DFT results

DFT-r2SCAN run on InGaZnO4 with an amorphous structure, In atom (bonded to 6 O; 3.75 Å from the defect) at an O vacancy (charge 0; the missing O was bonded to 3 In and 1 Zn; nearest metals In at 1.3 Å, In at 2.1 Å, Zn at 2.2 Å, In at 2.9 Å and Ga at 3.0 Å) (remark: not checked against measurements; a learned potential made the glass; with the core hole its sign may differ) finished: initial-state chemical shift of the In 1s binding energy from its mean in the defect-free film = 0.20 eV, change in the atom's initial-state In 1s binding energy on introducing the defect = 0.16 eV